Calculated properties

NaAg3ZrSe4 (P-43m) by AK13 => effective mass of electrons 2.42 m0
Ba3Sc4O9 (R-3) by r2SCAN (remark: doubtful) => effective mass of electrons 2.01 m0